scalar-relativistic PBE0 predicts that a free pair of neutral argon and krypton atoms (lowest electronic state found, relative to the separate atoms) (remark: the same calculation in r2SCAN missed its lab check on noble gases' repulsion below 80 eV) has an interatomic potential at 1.8 Å of 11.25 eV, an interatomic potential at 2 Å of 6.094 eV, an interatomic potential at 2.2 Å of 3.219 eV, an interatomic potential at 2.4 Å of 1.660 eV, an interatomic potential at 2.6 Å of 0.835 eV and an interatomic potential at 2.8 Å of 0.409 eV.